Calculated properties

[PET-OMAD-S (machine-learned potential)] InGaAs₂(010) surface [Cm], thickness t = 10.4 Å: surface energy = 0.56 J/m²
[MACE-MPA-0+D3(BJ) (machine-learned potential)] MgZn₅O₆(10-10) surface [P31m], thickness t = 9.7 Å: surface energy = 1.25 J/m²
[DFT-PBE] MnFeTe2 [P-3m1], (11-20) surface, 8.3 Å film: surface energy = 0.59 J/m²
[SevenNet-0 (machine-learned potential)] B₄N₂PAs(11-20) surface [P3m1], thickness t = 5.9 Å (remark: doubtful: the cells may differ in a second way, such as a distortion that only some of them made, so their differences needn't come from the stated change): surface energy = -0.90 J/m²